Compound & Symmetry & Functional & AFQMC correction to the cohesive energy [eV per atom] \\
\hline
SbTeCl & P3m1 & AFQMC on cohesion (against r2SCAN) & 0.12 \\